According to DFT (PBEsol), a (0 1 0)-oriented surface of tantalum oxide (Ta₂O₅) (space group Pmmn, orthorhombic) (13.0 Å film) has an ionization potential (IP) of 5.64 eV.